DFT results

tetragonal Ni2B in I4/mcm, #140, under uniaxial strain of +0.5% in the [001] direction | hybrid DFT (HSE06) | density of states within about 0.2 eV of the Fermi energy 0.363 states/eV per atom
tetragonal CrHf2NbN4 in I-4m2, #119 | DFT (r2SCAN) | ΔEf -1.50 eV per atom
Al4NP2As in Pmm2 | DFT (PBEsol) (remark: doubtful) | ⟨ε∞⟩ 9.048 | directionally averaged long-wavelength refractive index 3.008
cubic Cu3Li in Pm-3m, #221 | hybrid DFT (HSE06) (remark: doubtful) | mean carrier speed at the Fermi energy 10.46 10⁵ m/s
orthorhombic CaSiOSe2 in P212121, #19 | DFT (r2SCAN) | Voigt–Reuss–Hill shear modulus 24.87 GPa | VRH Young's modulus 58.97 GPa | isotropic Poisson ratio (VRH) 0.185 | longitudinal sound velocity vl (polycrystalline) 4.212 km/s | transverse elastic wave velocity in the polycrystal 2.618 km/s
Zr3MoCo2Cu2 in P4mm, on the lattice of Ti3MoCo2Cu2 | DFT (r2SCAN) | bulk modulus B0 275 GPa
tetragonal PtPdPb4 in P4/mmm, #123 | DFT (PBEsol) | ΔEf -0.17 eV per atom
monoclinic Al2Ti2O7 in C2/c, #15 | DFT (PBEsol) | ΔEf -3.07 eV per atom
cubic FeAu in Pm-3m, #221 | PBEsol+DMFT (remark: not the ground state) | largest paramagnetic-state d-shell local moment at long times 2.771 μB | maximum equal-time d-shell moment 2.879 μB
rhombohedral ordered Sn0.2Ge0.8S0.6Te0.4 in R3m, #160, +1.6% biaxial strain parallel to (0001) | DFT (PBEsol) | cell volume per atom 23.2 Å³/atom
tetragonal ordered Ba2.5Sr0.5LaIn4 in I4/mmm, #139 | MS-B86bl (remark: doubtful: it includes the strain energy of another functional's geometry) | ΔEf -0.47 eV per atom
NaAlSiO4 in I-4 | DFT (PBEsol) | Voigt–Reuss–Hill shear modulus 33.55 GPa | VRH Young's modulus 84.18 GPa | elastic modulus C11 107.3 GPa | elastic modulus C12 21.53 GPa | elastic modulus C13 42.57 GPa; vs lab value: NaAlSiO4 (nepheline, P63): shear modulus = 28.2 GPa (natural mineral, Southeast Tuva), Young's modulus = 77.4 GPa (natural mineral, Vishnevya Mts)